Computed values

[DFT-PBEsol] Pt₂Ir₂Sr₄C₃N (Fmmm) (remark: doubtful: the cell and its end members may not have kept one structure): energy of mixing from Sr2IrPtN2 and Sr2IrPtC2 in the Pmmm structure = -34.10 meV/atom
[DFT-PBEsol] Sr4Ir2Pt2CN3 (Fmmm) (remark: doubtful: the cell and its end members may not have kept one structure): energy of mixing from Sr2IrPtN2 and Sr2IrPtC2 in the Pmmm structure = -44.45 meV/atom